Simulation summary

We ran r2SCAN+rVV10 on Y,Ta-codoped polar orthorhombic Hf₀.₅Zr₀.₅O₂ (Pca2₁) with 3.12% Y and 3.12% Ta on the cation sites (unstressed, disorder represented by a single Hf₁₅Zr₁₅YTaO₆₄ quasirandom cell) and found that its ⟨ε^S⟩, static relative permittivity is 23.1, its clamped static relative permittivity along a (long axis) is 20.3, its εb at fixed strain (static) is 25.1 and its static dielectric constant parallel to the polarization axis c at constant strain is 24.1.